Relaxed structures from a DFT study of interstitial Cu at the perfect basal screw dislocation in GaN (P63mc)

They can include metastable forms and reference structures, such as a clean host or a free molecule. Learned potentials proposed many of the starting structures, and made any amorphous part.

The defect in the perfect supercell (CuGa288N288, charge +1), relaxed in r2SCAN:
577
Lattice="16.5425 -15.5511 0 16.5425 15.5511 0 0 0 12.7345" pbc="T T T"
Cu 16.547 -14.195 0.001
N 18.444 -13.592 0.002
Ga 14.579 -12.88 0.002
N 14.694 -10.974 0.002
N 20.228 -11.008 0.002
Ga 18.398 -10.354 0.002
Ga 12.841 -10.344 0.002
N 12.864 -8.405 0.002
N 18.384 -8.412 0.002
N 23.895 -8.42 0.002
Ga 9.192 -7.78 0.002
Ga 14.704 -7.771 0.002
Ga 20.225 -7.772 0.002
N 9.196 -5.828 0.002
N 14.707 -5.823 0.002
N 20.22 -5.824 0.002
N 25.732 -5.829 0.002
Ga 7.358 -5.192 0.002
Ga 12.868 -5.184 0.002
Ga 18.383 -5.183 0.002
Ga 23.894 -5.189 0.002
N 7.359 -3.239 0.002
N 12.87 -3.234 0.002
N 18.382 -3.233 0.002
N 23.893 -3.237 0.002
N 29.402 -3.244 0.002
Ga 3.701 -2.63 0.002
Ga 9.198 -2.598 0.002
Ga 14.707 -2.593 0.002
Ga 20.219 -2.594 0.002
Ga 25.729 -2.601 0.002
N 3.728 -0.671 0.002
N 31.234 -0.664 0.002
N 9.199 -0.645 0.002
N 14.708 -0.642 0.002
N 20.219 -0.642 0.002
N 25.73 -0.646 0.002
Ga 1.922 -0.093 0.002
Ga 7.365 -0.008 0.002
Ga 12.871 -0.004 0.002
Ga 18.381 -0.003 0.002
Ga 23.89 -0.006 0.002
Ga 29.393 -0.015 0.002
N 7.36 1.946 0.002
N 12.87 1.948 0.002
N 18.381 1.949 0.002
N 23.891 1.947 0.002
N 29.366 1.943 0.002
Ga 3.734 2.597 0.002
Ga 9.2 2.585 0.002
Ga 14.708 2.587 0.002
Ga 20.218 2.587 0.002
Ga 25.724 2.586 0.002
N 9.193 4.538 0.002
N 14.707 4.54 0.002
N 20.221 4.54 0.002
N 25.734 4.539 0.002
Ga 7.359 5.179 0.002
Ga 12.869 5.176 0.002
Ga 18.383 5.177 0.002
Ga 23.894 5.177 0.002
N 12.867 7.13 0.002
N 18.384 7.132 0.002
N 23.899 7.13 0.002
Ga 9.192 7.768 0.002
Ga 14.705 7.765 0.002
Ga 20.223 7.765 0.002
N 14.704 9.722 0.002
N 20.225 9.721 0.002
Ga 18.387 10.349 0.002
Ga 12.861 10.351 0.002
N 18.391 12.311 0.002
Ga 14.696 12.922 0.002
N 15.596 -13.593 1.643
N 11.946 -11.01 1.595
N 17.469 -10.974 1.603
Ga 15.618 -10.354 1.605
Ga 21.149 -10.365 1.597
N 10.111 -8.419 1.594
N 15.625 -8.412 1.595
N 21.139 -8.416 1.594
Ga 11.945 -7.771 1.597
Ga 17.465 -7.77 1.595
Ga 22.98 -7.779 1.594
N 6.44 -5.831 1.594
N 11.951 -5.823 1.594
N 17.463 -5.823 1.594
N 22.976 -5.827 1.593
Ga 10.112 -5.187 1.594
Ga 15.626 -5.182 1.594
Ga 21.14 -5.184 1.594
Ga 26.649 -5.193 1.594
N 4.606 -3.245 1.599
N 10.114 -3.236 1.594
N 15.626 -3.233 1.593
N 21.137 -3.234 1.593
N 26.649 -3.238 1.594
Ga 6.446 -2.603 1.595
Ga 11.952 -2.595 1.594
Ga 17.463 -2.593 1.593
Ga 22.974 -2.597 1.594
Ga 28.484 -2.606 1.595
N 0.927 -0.663 1.603
N 6.449 -0.649 1.596
N 11.953 -0.643 1.594
N 17.463 -0.642 1.593
N 22.975 -0.644 1.593
N 28.486 -0.648 1.596
Ga 4.622 -0.01 1.605
Ga 10.117 -0.006 1.594
Ga 15.626 -0.003 1.593
Ga 21.136 -0.005 1.593
Ga 26.642 -0.01 1.595
N 4.612 1.944 1.6
N 10.115 1.947 1.594
N 15.626 1.949 1.593
N 21.137 1.948 1.593
N 26.639 1.944 1.597
Ga 6.454 2.587 1.597
Ga 11.953 2.586 1.594
Ga 17.463 2.587 1.593
Ga 22.972 2.586 1.594
Ga 28.463 2.59 1.608
N 6.438 4.539 1.594
N 11.95 4.539 1.593
N 17.464 4.541 1.593
N 22.977 4.539 1.594
Ga 10.113 5.177 1.594
Ga 15.626 5.177 1.593
Ga 21.139 5.177 1.594
Ga 26.645 5.181 1.595
N 10.109 7.129 1.593
N 15.625 7.132 1.594
N 21.142 7.13 1.594
Ga 11.947 7.764 1.594
Ga 17.464 7.765 1.594
Ga 22.98 7.767 1.594
N 11.945 9.719 1.594
N 17.464 9.722 1.594
Ga 15.624 10.349 1.595
Ga 21.146 10.351 1.597
N 15.622 12.311 1.598
Ga 17.468 12.922 1.6
Ga 17.528 -12.879 1.7
Ga 32.127 -0.093 1.66
N 18.407 -13.609 3.219
Ga 14.678 -12.954 3.225
N 14.702 -11.008 3.19
N 20.224 -11.01 3.186
Ga 12.86 -10.365 3.188
Ga 18.397 -10.343 3.205
N 12.868 -8.416 3.185
N 18.385 -8.405 3.189
N 23.896 -8.42 3.186
Ga 9.192 -7.78 3.186
Ga 14.704 -7.771 3.188
Ga 20.226 -7.77 3.187
N 9.196 -5.829 3.186
N 14.707 -5.823 3.186
N 20.221 -5.823 3.185
N 25.732 -5.83 3.185
Ga 7.358 -5.192 3.186
Ga 12.869 -5.184 3.186
Ga 18.383 -5.183 3.186
Ga 23.894 -5.189 3.186
N 7.36 -3.239 3.187
N 12.87 -3.234 3.186
N 18.381 -3.233 3.185
N 23.892 -3.237 3.185
N 29.401 -3.246 3.187
Ga 3.685 -2.606 3.187
Ga 9.198 -2.598 3.186
Ga 14.708 -2.593 3.185
Ga 20.219 -2.594 3.185
Ga 25.729 -2.601 3.186
N 31.222 -0.672 3.223
N 3.684 -0.648 3.186
N 9.2 -0.646 3.186
N 14.708 -0.642 3.185
N 20.219 -0.643 3.185
N 25.729 -0.647 3.186
Ga 1.85 -0.016 3.195
Ga 7.366 -0.008 3.189
Ga 12.871 -0.004 3.185
Ga 18.381 -0.003 3.185
Ga 23.889 -0.007 3.186
Ga 29.386 -0.011 3.195
N 7.363 1.945 3.188
N 12.87 1.948 3.185
N 18.381 1.949 3.185
N 23.89 1.946 3.186
N 29.397 1.944 3.191
Ga 3.708 2.59 3.197
Ga 9.201 2.586 3.186
Ga 14.708 2.587 3.185
Ga 20.218 2.586 3.185
Ga 25.722 2.586 3.189
N 9.194 4.538 3.186
N 14.707 4.54 3.185
N 20.221 4.54 3.185
N 25.733 4.538 3.187
Ga 7.359 5.179 3.186
Ga 12.869 5.176 3.185
Ga 18.382 5.176 3.185
Ga 23.893 5.178 3.186
N 12.867 7.13 3.186
N 18.384 7.131 3.185
N 23.898 7.13 3.186
Ga 9.192 7.768 3.186
Ga 14.705 7.764 3.186
Ga 20.222 7.764 3.186
N 14.704 9.721 3.187
N 20.224 9.719 3.187
Ga 12.861 10.35 3.186
Ga 18.387 10.35 3.189
N 18.388 12.307 3.191
Ga 14.694 12.92 3.2
N 15.626 -13.608 4.785
Ga 17.464 -12.961 4.797
N 11.947 -11.013 4.778
N 17.463 -11.01 4.778
Ga 15.625 -10.363 4.782
Ga 21.148 -10.369 4.78
N 10.112 -8.42 4.777
N 15.626 -8.415 4.777
N 21.14 -8.419 4.778
Ga 11.948 -7.777 4.778
Ga 17.463 -7.769 4.781
Ga 22.979 -7.779 4.778
N 6.438 -5.83 4.777
N 11.951 -5.827 4.777
N 17.463 -5.821 4.778
N 22.975 -5.828 4.777
Ga 10.113 -5.189 4.778
Ga 15.625 -5.182 4.778
Ga 21.139 -5.185 4.778
Ga 26.649 -5.194 4.778
N 4.602 -3.239 4.778
N 10.115 -3.237 4.778
N 15.626 -3.232 4.777
N 21.137 -3.234 4.777
N 26.648 -3.24 4.778
Ga 6.442 -2.602 4.778
Ga 11.953 -2.595 4.777
Ga 17.463 -2.593 4.777
Ga 22.974 -2.597 4.777
Ga 28.482 -2.605 4.78
N 0.919 -0.648 4.779
N 6.441 -0.647 4.778
N 11.954 -0.644 4.777
N 17.464 -0.642 4.777
N 22.973 -0.645 4.777
N 28.479 -0.65 4.782
Ga 4.607 -0.011 4.781
Ga 10.118 -0.006 4.778
Ga 15.626 -0.003 4.777
Ga 21.135 -0.005 4.777
Ga 26.641 -0.009 4.78
Ga 32.167 -0.012 4.793
N 4.61 1.944 4.783
N 10.117 1.947 4.777
N 15.626 1.949 4.777
N 21.136 1.948 4.777
N 26.645 1.945 4.779
Ga 6.449 2.586 4.78
Ga 11.954 2.586 4.777
Ga 17.463 2.587 4.777
Ga 22.971 2.586 4.778
Ga 28.476 2.587 4.784
N 6.438 4.538 4.778
N 11.95 4.539 4.777
N 17.464 4.54 4.777
N 22.977 4.539 4.777
Ga 10.114 5.177 4.777
Ga 15.626 5.176 4.777
Ga 21.138 5.176 4.777
Ga 26.649 5.18 4.778
N 10.11 7.13 4.777
N 15.625 7.13 4.777
N 21.141 7.13 4.778
Ga 11.948 7.765 4.778
Ga 17.464 7.763 4.778
Ga 22.979 7.768 4.777
N 11.945 9.719 4.779
N 17.465 9.718 4.779
Ga 15.626 10.349 4.78
Ga 21.144 10.357 4.778
N 15.627 12.305 4.782
Ga 17.465 12.944 4.779
N 18.39 -13.609 6.369
Ga 14.697 -12.963 6.369
N 14.705 -11.012 6.369
N 20.222 -11.012 6.369
Ga 12.864 -10.369 6.369
Ga 18.387 -10.366 6.369
N 12.869 -8.419 6.369
N 18.383 -8.417 6.369
N 23.896 -8.421 6.369
Ga 9.192 -7.781 6.369
Ga 14.705 -7.774 6.369
Ga 20.222 -7.776 6.369
N 9.195 -5.829 6.369
N 14.707 -5.825 6.369
N 20.219 -5.826 6.369
N 25.731 -5.83 6.369
Ga 7.358 -5.192 6.369
Ga 12.869 -5.185 6.369
Ga 18.383 -5.181 6.369
Ga 23.894 -5.19 6.369
N 7.359 -3.238 6.369
N 12.871 -3.234 6.369
N 18.382 -3.232 6.369
N 23.891 -3.238 6.369
N 29.408 -3.241 6.369
Ga 3.683 -2.604 6.369
Ga 9.197 -2.599 6.369
Ga 14.708 -2.593 6.369
Ga 20.219 -2.594 6.369
Ga 25.727 -2.601 6.369
N 31.241 -0.652 6.369
N 3.681 -0.648 6.369
N 9.198 -0.646 6.369
N 14.709 -0.642 6.369
N 20.219 -0.642 6.369
N 25.725 -0.648 6.369
Ga 1.846 -0.013 6.369
Ga 7.363 -0.008 6.369
Ga 12.872 -0.004 6.369
Ga 18.381 -0.003 6.369
Ga 23.888 -0.006 6.369
Ga 29.401 -0.011 6.369
N 7.364 1.945 6.369
N 12.871 1.948 6.369
N 18.381 1.949 6.369
N 23.89 1.946 6.369
N 29.406 1.944 6.369
Ga 3.688 2.587 6.369
Ga 9.201 2.585 6.369
Ga 14.708 2.586 6.369
Ga 20.218 2.586 6.369
Ga 25.723 2.586 6.369
N 9.194 4.538 6.369
N 14.707 4.54 6.369
N 20.22 4.539 6.369
N 25.733 4.538 6.369
Ga 7.359 5.179 6.369
Ga 12.869 5.175 6.369
Ga 18.383 5.176 6.369
Ga 23.893 5.178 6.369
N 12.867 7.129 6.369
N 18.384 7.129 6.369
N 23.898 7.13 6.369
Ga 9.192 7.768 6.369
Ga 14.705 7.763 6.369
Ga 20.222 7.766 6.369
N 14.703 9.717 6.369
N 20.223 9.721 6.369
Ga 12.865 10.354 6.369
Ga 18.385 10.355 6.369
N 18.385 12.312 6.369
Ga 14.702 12.942 6.369
Ga 17.464 -12.961 7.941
Ga 32.167 -0.012 7.945
N 15.626 -13.608 7.953
N 11.947 -11.013 7.96
N 17.463 -11.01 7.96
Ga 15.625 -10.363 7.956
Ga 21.148 -10.369 7.957
N 10.112 -8.42 7.96
N 15.626 -8.415 7.96
N 21.14 -8.419 7.96
Ga 11.948 -7.777 7.959
Ga 17.463 -7.768 7.957
Ga 22.979 -7.779 7.96
N 6.438 -5.83 7.96
N 11.951 -5.827 7.96
N 17.463 -5.821 7.96
N 22.975 -5.828 7.961
Ga 10.113 -5.189 7.96
Ga 15.625 -5.182 7.96
Ga 21.139 -5.185 7.96
Ga 26.649 -5.194 7.96
N 4.602 -3.239 7.96
N 10.115 -3.237 7.96
N 15.626 -3.232 7.961
N 21.137 -3.234 7.96
N 26.648 -3.24 7.96
Ga 6.442 -2.602 7.96
Ga 11.953 -2.595 7.96
Ga 17.463 -2.593 7.961
Ga 22.974 -2.597 7.961
Ga 28.482 -2.605 7.958
N 0.919 -0.648 7.959
N 6.441 -0.647 7.96
N 11.954 -0.644 7.96
N 17.464 -0.642 7.961
N 22.973 -0.645 7.961
N 28.479 -0.65 7.956
Ga 4.607 -0.011 7.957
Ga 10.118 -0.006 7.96
Ga 15.626 -0.003 7.961
Ga 21.135 -0.005 7.961
Ga 26.64 -0.009 7.958
N 4.61 1.944 7.955
N 10.117 1.947 7.96
N 15.626 1.949 7.961
N 21.136 1.948 7.961
N 26.645 1.945 7.959
Ga 6.449 2.586 7.957
Ga 11.954 2.586 7.961
Ga 17.463 2.587 7.961
Ga 22.971 2.586 7.96
Ga 28.475 2.587 7.954
N 6.438 4.538 7.96
N 11.95 4.539 7.961
N 17.464 4.54 7.961
N 22.977 4.539 7.96
Ga 10.114 5.177 7.961
Ga 15.626 5.176 7.961
Ga 21.138 5.176 7.96
Ga 26.649 5.18 7.96
N 10.11 7.13 7.961
N 15.625 7.13 7.961
N 21.141 7.13 7.96
Ga 11.948 7.765 7.96
Ga 17.464 7.763 7.96
Ga 22.979 7.768 7.96
N 11.945 9.719 7.959
N 17.465 9.718 7.959
Ga 15.626 10.348 7.958
Ga 21.144 10.357 7.96
N 15.627 12.304 7.955
Ga 17.465 12.943 7.958
N 18.407 -13.609 9.518
Ga 14.678 -12.954 9.512
N 14.702 -11.008 9.548
Ga 12.86 -10.365 9.549
Ga 18.397 -10.343 9.532
N 18.385 -8.405 9.549
Ga 14.704 -7.771 9.55
N 31.222 -0.672 9.515
Ga 1.85 -0.016 9.543
Ga 7.366 -0.008 9.549
Ga 29.386 -0.011 9.543
N 7.362 1.945 9.55
N 29.397 1.944 9.547
Ga 3.708 2.59 9.54
Ga 25.722 2.586 9.549
Ga 18.387 10.35 9.549
N 18.388 12.307 9.547
Ga 14.694 12.919 9.537
N 20.224 -11.01 9.551
N 12.868 -8.416 9.553
N 23.896 -8.42 9.552
Ga 9.192 -7.78 9.551
Ga 20.226 -7.77 9.551
N 9.196 -5.829 9.552
N 14.707 -5.823 9.552
N 20.221 -5.822 9.552
N 25.732 -5.83 9.552
Ga 7.358 -5.192 9.551
Ga 12.869 -5.184 9.551
Ga 18.383 -5.183 9.552
Ga 23.894 -5.189 9.552
N 7.36 -3.239 9.551
N 12.87 -3.234 9.552
N 18.381 -3.233 9.553
N 23.892 -3.237 9.552
N 29.401 -3.246 9.551
Ga 3.685 -2.606 9.55
Ga 9.198 -2.598 9.551
Ga 14.708 -2.593 9.552
Ga 20.219 -2.594 9.553
Ga 25.729 -2.601 9.552
N 3.684 -0.648 9.552
N 9.2 -0.646 9.551
N 14.708 -0.642 9.553
N 20.219 -0.643 9.553
N 25.729 -0.647 9.552
Ga 12.871 -0.004 9.552
Ga 18.381 -0.003 9.553
Ga 23.889 -0.007 9.552
N 12.87 1.948 9.553
N 18.381 1.949 9.553
N 23.89 1.946 9.551
Ga 9.201 2.586 9.551
Ga 14.708 2.587 9.553
Ga 20.218 2.586 9.553
N 9.194 4.538 9.552
N 14.707 4.54 9.553
N 20.221 4.54 9.553
N 25.733 4.538 9.551
Ga 7.359 5.179 9.551
Ga 12.869 5.176 9.553
Ga 18.382 5.176 9.553
Ga 23.893 5.178 9.552
N 12.867 7.13 9.552
N 18.384 7.131 9.553
N 23.898 7.13 9.552
Ga 9.192 7.768 9.552
Ga 14.705 7.764 9.552
Ga 20.222 7.764 9.552
N 14.704 9.721 9.551
N 20.224 9.719 9.551
Ga 12.861 10.35 9.552
Ga 17.528 -12.879 11.038
N 15.596 -13.592 11.094
N 11.946 -11.01 11.143
N 17.469 -10.973 11.135
Ga 15.618 -10.354 11.133
Ga 21.149 -10.365 11.141
N 10.111 -8.419 11.144
N 15.625 -8.412 11.143
N 21.139 -8.416 11.144
Ga 11.945 -7.771 11.141
Ga 17.465 -7.77 11.143
Ga 22.98 -7.779 11.144
N 6.44 -5.831 11.144
N 11.951 -5.823 11.143
N 17.463 -5.823 11.144
N 22.976 -5.827 11.144
Ga 10.112 -5.187 11.144
Ga 15.626 -5.182 11.144
Ga 21.14 -5.184 11.144
Ga 26.649 -5.193 11.144
N 4.606 -3.245 11.139
N 10.114 -3.235 11.144
N 15.626 -3.233 11.144
N 21.137 -3.234 11.144
N 26.649 -3.238 11.144
Ga 6.446 -2.603 11.142
Ga 11.952 -2.595 11.144
Ga 17.463 -2.593 11.144
Ga 22.974 -2.597 11.144
Ga 28.484 -2.606 11.143
N 0.927 -0.663 11.135
N 6.449 -0.649 11.142
N 11.953 -0.643 11.144
N 17.463 -0.642 11.144
N 22.975 -0.644 11.145
N 28.486 -0.648 11.142
Ga 32.127 -0.094 11.078
Ga 4.622 -0.01 11.133
Ga 10.117 -0.006 11.144
Ga 15.626 -0.003 11.144
Ga 21.136 -0.005 11.144
Ga 26.642 -0.01 11.143
N 4.612 1.944 11.138
N 10.115 1.947 11.144
N 15.626 1.949 11.145
N 21.137 1.948 11.144
N 26.639 1.944 11.141
Ga 6.454 2.587 11.141
Ga 11.953 2.586 11.144
Ga 17.463 2.587 11.145
Ga 22.972 2.586 11.144
Ga 28.463 2.59 11.13
N 6.438 4.539 11.144
N 11.95 4.539 11.144
N 17.464 4.541 11.145
N 22.977 4.539 11.144
Ga 10.113 5.177 11.144
Ga 15.626 5.177 11.144
Ga 21.139 5.177 11.144
Ga 26.645 5.181 11.142
N 10.109 7.129 11.144
N 15.625 7.132 11.144
N 21.142 7.13 11.144
Ga 11.947 7.764 11.144
Ga 17.464 7.765 11.144
Ga 22.98 7.767 11.144
N 11.945 9.719 11.144
N 17.464 9.722 11.144
Ga 15.624 10.349 11.143
Ga 21.146 10.351 11.141
N 15.622 12.311 11.14
Ga 17.468 12.922 11.138
